Simulation summary

[r²SCAN+D3(BJ)] Ta2Se (P4/nmm), +2.4% uniaxial strain along [100]: near-Fermi-level density of states (DOS, window half-width ≈ 0.2 eV) = 0.550 states/eV per atom, E_strain = 6.302 meV per atom, axial stress under uniaxial loading (tensile positive) = 4.428 GPa
[rev-vdW-DF2] Sn2Ge4SeTe5 (P3m1): hole conductivity effective mass (directional harmonic mean) = 0.447 mₑ
[rev-vdW-DF2] In₂SeS (R3m): formation energy = -0.55 eV per atom
[PBEsol] AgPd (Fddd): theoretical VBM–CBM gap = 0.00 eV